Computed values

amorphous HfO2 with 6.7 F atoms/nm², C atom (bonded to 3 H and Si; one of 2 alike) of intact adsorbed SiMe2(NMe2)2, at a coverage of 0.84/nm² by HSE06 ΔSCF on r²SCAN+rVV10 geometries (remark: not checked against measurements; one small patch, and a learned potential made the glass; the surface is metastable, as it has a lower form) -> C 1s XPS chemical shift vs. C bonded to 3 H and one Si in gas-phase BDMADMS 0.98 eV